amorphous In-Ga-O with In:Ga = 1:5, Ga atom (neighbours O at 1.81, 1.88 and 1.93 Å; nearest metal Ga at 2.79 Å; 1.62 Å from the defect) with the most spin in its sphere at an O vacancy with one H 3.0 Å away (charge 0; as H on metal; the missing O was bonded to 3 Ga; the metals nearest to the vacant site are Ga at 1.6 Å, Ga at 1.8 Å, Ga at 2.2 Å, Ga at 3.5 Å and Ga at 3.5 Å) | LAK on r²SCAN geometries (remark: not checked against measurements; a learned potential made the glass; the isotropic part lacks core polarization; this form is never the stable one in HSE06) | isotropic ⁶⁹Ga hyperfine interaction A_iso: 2088 MHz | smallest-magnitude principal component of the ⁶⁹Ga HFC tensor: 2013 MHz | principal ⁶⁹Ga HFCC (middle in magnitude): 2016 MHz | principal ⁶⁹Ga HFCC (largest in magnitude): 2236 MHz